DFT results

| Crystal | Space group | Theory | Average volume per atom [A^3/atom] |
|---|---|---|---|
| NbGa2 | Fddd | r²SCAN | 16.5 |
| Ge9Se2 | P-3m1 | r2SCAN+rVV10 | 23.4 |